Compound; Space group; Case; Functional; Remark; Result
(111) surface of germanium with every outermost atom terminated by a single hydrogen atom; -; etch step (*Ge)3GeH + Br(g) → (*Ge)3Ge• + HBr(g) (Br• taking H), 1.25 nm² slab model; r2SCAN+rVV10; -; outward dipole difference per cell, μ_final − μ_initial, between the surfaces after and before the step, with any gaseous product desorbed -0.03 e Å
ordered Hf0.5Zr0.5O2; No. 7; Sc-F pair (Sc_Hf–F_O), ordered alloy, ground-state structure in each charge state; HSEsol; not checked against measurements; "relaxation volume (charge state -2, electron reservoir at the VBM) 5.6 Å³; ΔV_rel (q = -2, E_F = E_C) 1.1 Å³; gradient of formation energy against tensile biaxial strain, (001) plane, charge -2, p-type limit (E_F at VBM) 10 meV/%; rate of change of formation energy with axial tensile strain, stress applied along [100] only, charge -2, electron chemical potential at the valence band maximum 57 meV/%"